PBE gives the (11$\bar{2}$0) face of Li$_2$ZnSi$_3$ (No. 156) (6.1 Å thick layer) a mean nearest-neighbour distance of 2.502 angstrom, a geometric slab thickness excluding atomic radii of 4.463 angstrom and a shortest interatomic distance d$_{min}$ of 2.339 angstrom.